First-principles data

[DFT-r2SCAN] HfSi2O6 in C2/c: mean atomic volume = 13.1 Å³ per atom